- double perovskite Sr2YMoO6: r²SCAN+U ⟨V_Bader⟩(Sr) 16.5 Å3, ⟨V_Bader⟩(Y) 12.0 Å3, ⟨V_Bader⟩(Mo) 9.2 Å3, ⟨V_Bader⟩(O) 14.2 Å3
- ilmenite-type MnSnO3: HSE06 maximum absolute site-projected moment within Mn spheres 4.22 μB
- Ta1 W3 in Immm: r2SCAN L* 79, a* value 2, CIELAB yellow-blue coordinate b* 3, C* (CIELAB color) 3
- SrLaIn in P63/mmc: r2SCAN density of electronic states at εF 0.12 per eV per atom
- Au7In2SnSb2 in C2/m: r2SCAN ρλ along the worst axis 47.8 ×10⁻¹⁶ Ω m²
- La2 Pd1 Pt1 Sn4 in Amm2: r2SCAN formation enthalpy -0.9 eV per atom
- Cl4 Ga1 K1 in Pnna: r²SCAN+rVV10 electron density-of-states effective mass 0.57 m_e, Nc at room temperature 1.1e+19 cm⁻³, energy separation to the next conduction band 0.28 eV, hole eff. mass 4.6 m_e, mh* (DOS) 4.2 m_e, hole effective density of states (Nv) at room temperature 2.2e+20 cm⁻³
- In2 Tl1 Zr3 in P4/mmm: r2SCAN formation enthalpy -0.3 eV per atom